We ran r2SCAN on Sc3PdGa2AlGe2 [Amm2] and found that its Drude plasma frequency is 3.04 eV, its v_F,rms is 4.11 ×10⁵ m/s, its electrical resistivity times electron MFP is 22.8 ×10⁻¹⁶ Ω m², its smallest principal plasma frequency is 2.61 eV, its maximum Drude plasma frequency is 3.57 eV and its electrical resistivity times electron mean free path (ρ·λ) for transport along the best axis is 16.9 ×10⁻¹⁶ Ω m².